At the RPBE level, a single additional S atom in NiSi (nickel monosilicide) in No. 62 (kick-out configuration on an Ni site) (remark: not checked against measurements; a host atom left its site as it relaxed) shows a formation energy relative to that of S's most stable site (extreme Ni-rich limit, where a native defect costs no energy) of 3.09 eV, a formation energy relative to that of S's most stable site (extreme Si-rich limit, where a native defect costs no energy) of 1.73 eV and a formation energy relative to that of S's most stable site (chemical potentials midway between their two extremes) of 2.15 eV.
According to r²SCAN, the S_{Si} defect in TiSi₂ (titanium disilicide) in No. 70 (lattice parameters ordered a < b < c) (remark: not checked against measurements; a lower pair with a displaced host atom isn't counted) has a formation energy relative to that of S's most stable site (extreme Si-rich limit, where a native defect costs no energy) of 0.17 eV.